Computed values

[PBEsol ΔSCF on r2SCAN geometries] a-HfO₂ with Pt(111) top and bottom electrodes, Hf atom (bonded to 6 O at 2.04 to 2.16 Å; 2.9 Å into the amorphous HfO2 from the electrode's outer plane) in a stack (remark: atoms' shifts narrowly missed their lab check; one small model of the interface; the stack has a lower, rebuilt form; the shift's zero is unsure by a few tenths of an eV; the frozen core made Hf's shifts 21% too large in test molecules): Hf 4f XPS chemical shift referenced to the average binding energy of amorphous HfO₂ sites 3 to 5.5 Å from the metal = -0.61 eV, initial-state component of the Hf 4f BE shift (vs. mean BE 3–5.5 Å from the metal in a-HfO₂) = -0.40 eV, final-state (relaxation) component of the Hf 4f chemical shift referenced to the mean peak position in amorphous HfO₂ at 3 to 5.5 Å from the metal = -0.21 eV
[HSE06 ΔSCF on r2SCAN+rVV10 geometries] α-cristobalite SiO2(101) with 4.9 single silanols per nm², C atom (in C9H24N3Zr; bonded to 3 H and N; 3.3 Å above the adsorbate-free surface's top heavy atom) of the adsorbed product of the step O-H* + Zr(NEtMe)4 → O-Zr(NEtMe)3* + HNEtMe, coverage 0.61 per nm² (remark: not checked against measurements; the product may have lower forms): C 1s CLS vs. C bonded to 3 H and N in gaseous tetrakis(ethylmethylamido)zirconium(IV) = 0.33 eV
[GGA-PBEsol] polar orthorhombic (Pca21) HfO₂ with Gd on 6.25% of the cation sites and compensating vacancies on 1.56% of the O sites, stress-free, one quasi-random Hf30Gd2O63 cell, uniform polarization reversal with the polar and spacer layers swapping roles (remark: the same calculation in r2SCAN+rVV10 missed its lab check; another path to the same state is lower; real films switch at far lower fields): intrinsic Ec from the steepest slope of the path (forward) = 16.1 MV/cm, theoretical intrinsic coercivity from the steepest slope of the polarization-reversal path, backward = 13.2 MV/cm
[rev-vdW-DF2] Rh_5/CH₃–Si(111) (one CH₃ on each top-layer Si atom), lowest form found, unreacted with the surface (remark: the same calculation in r2SCAN+rVV10 missed its lab check; may include a change of the surface itself; rests on an intact structure that is metastable against reacting with the surface): E_frag (3 + 2 atoms, fragments adsorbed) = 3.67 eV